Simulation summary

PBEsol run on Pb₄S₅Sn [#166], sheared by +2.25% between the [11-20] and [1-100] axes finished: energy relative to the unstrained structure = 1.416 meV per atom, τ = 0.795 GPa
PBEsol run on BaGe₄O₉ [#150], +0.8% (11-20) biaxial strain finished: energy relative to the unstrained structure = 0.840 meV per atom, mean in-plane normal stress in the tension-positive convention = 1.269 GPa
SevenNet-0 (machine-learned potential) run on Ga₂LaNi₄Y [#187], +2.4% (0001) biaxial strain finished: energy relative to the unstrained structure = 7.960 meV per atom, mean in-plane normal stress in the tension-positive convention = 2.981 GPa
PET-OMAD-S (machine-learned potential) run on ordered Mg₀.₂₅Zn₀.₇₅Pt [#139], +2.4% (100) biaxial strain finished: energy relative to the unstrained structure = 9.986 meV per atom, mean in-plane normal stress in the tension-positive convention = 4.355 GPa